HSE06@PBE gives a two-dimensional (2D) nanosheet of molybdenum(IV) sulfide a valence band maximum below the vacuum level of 6.06 eV.

rev-vdW-DF2 gives a two-dimensional (2D) nanosheet of GeBi2Se2Te2 a valence band maximum below the vacuum level of 5.17 eV.

DFT (PBE) predicts that a two-dimensional (2D) nanosheet of tin(II) selenide (on the lattice of GeSe) has a valence band maximum below the vacuum level of 4.02 eV.

HSE06@PBE predicts that a two-dimensional (2D) nanosheet of stannous sulfide has a valence band maximum below the vacuum level of 5.22 eV.

HSE06@PBE gives a sheet of Bi2Se2Te (+0.75% biaxial strain in its plane) a valence band maximum below the vacuum level of 6.31 eV.

DFT (PBE) predicts that a sheet of PtAsF (remark: doubtful) has a valence band maximum below the vacuum level of 6.04 eV.

DFT (PBEsol) predicts that a two-dimensional (2D) nanosheet of ordered PtS0.5Se1.5 (-1% biaxial strain in its plane) (remark: doubtful) has a valence band maximum below the vacuum level of 5.63 eV.

DFT-LDA gives a sheet of BiSbBr6 a valence band maximum below the vacuum level of 7.03 eV.

DFT (PBEsol) gives a two-dimensional (2D) nanosheet of cadmium dichloride a valence band maximum below the vacuum level of 7.90 eV.

DFT (PBE) gives a sheet of ZrTiSnS6 a valence band maximum below the vacuum level of 6.33 eV.

HSE06 hybrid DFT gives a two-dimensional (2D) nanosheet of BiInSe3 (+3% biaxial strain in its plane) (remark: doubtful) a valence band maximum below the vacuum level of 6.36 eV.

DFT (PBEsol) predicts that a two-dimensional (2D) nanosheet of copper monobromide has a valence band maximum below the vacuum level of 5.21 eV.

DFT-LDA gives a two-dimensional (2D) nanosheet of In3Al2GaSe6 (remark: doubtful) a valence band maximum below the vacuum level of 6.25 eV.

r2SCAN meta-GGA predicts that a sheet of SnO (on the lattice of PbO) has a valence band maximum below the vacuum level of 5.58 eV.

HSEsol predicts that a two-dimensional (2D) nanosheet of CrPCl (+2% uniaxial strain in its plane, at right angles to a shortest lattice vector) (remark: doubtful) has a valence band maximum below the vacuum level of 6.96 eV.

DFT (PBEsol) predicts that a two-dimensional (2D) nanosheet of ordered In0.5Ga0.5Se (+1% uniaxial strain along a shortest lattice vector) (remark: doubtful) has a valence band maximum below the vacuum level of 6.04 eV.

DFT (PBEsol) predicts that a two-dimensional (2D) nanosheet of ordered Mo0.75W0.25S2 (+0.8% biaxial strain in its plane) has a valence band maximum below the vacuum level of 5.73 eV.

r2SCAN meta-GGA predicts that a two-dimensional (2D) nanosheet of vanadium(III) oxide bromide (+0.75% biaxial strain in its plane) has a valence band maximum below the vacuum level of 5.59 eV.

r2SCAN meta-GGA gives a two-dimensional (2D) nanosheet of ZrSnS2Se2 (remark: doubtful) a valence band maximum below the vacuum level of 6.44 eV.

HSE06@PBE gives a two-dimensional (2D) nanosheet of Bi2Te2Se (+2% biaxial strain in its plane) (remark: doubtful) a valence band maximum below the vacuum level of 6.31 eV.

DFT (PBEsol) gives a two-dimensional (2D) nanosheet of PbSnO2 (remark: doubtful) a valence band maximum below the vacuum level of 5.76 eV.

MS2 predicts that a two-dimensional (2D) nanosheet of ordered In0.75Ga0.25S (on the lattice of In3GaSe4) (remark: doubtful) has a valence band maximum below the vacuum level of 6.37 eV.

HSE06@PBE predicts that a two-dimensional (2D) nanosheet of diyttrium triselenide has a valence band maximum below the vacuum level of 7.21 eV.

DFT (PBEsol) predicts that a two-dimensional (2D) nanosheet of Hf3S5Se (+1.5% biaxial strain in its plane) has a valence band maximum below the vacuum level of 6.25 eV.